Crystal	Space group	Case	Method	Remark	ω_max(Γ) [cm-1]
tetragonal Ag2CdSiSe4	No. 121	ε = +1% along [001], all other strain components zero	r²SCAN	without LO-TO splitting	404